r2SCAN meta-GGA run on interstitial H at the coincidence interface of NiAl(110) with N-terminated wurtzite AlN(000-1), one solute atom per 0.93 nm², matched at 8:11 surface cells, rotated by 12.4°, AlN strained by 3.7% and -2.7% (remark: not checked against measurements; an idealized interface, with no sites tried inside the AlN; the conductor would break within itself first) finished: E_seg^FS, interstitial solute from bulk NiAl to the NiAl fracture surface (negative = bound) = -1.30 eV